LN (space group C2/m, monoclinic) was studied in PBE (remark: doubtful: it includes the strain energy of another functional's geometry), where its E_f equals -2.5 eV per atom. In experiments on LiNbO3 (hexagonal, R3c), the formation enthalpy is -1365.2 kJ/mol (298 K).

Within PBEsol, the (11-20) surface of Sn2CuAu (space group P-3m1, trigonal) (6.5 Å slab) (remark: doubtful: it includes the strain energy of another functional's geometry) is found to have an E_surf of 0.9 J/m^2.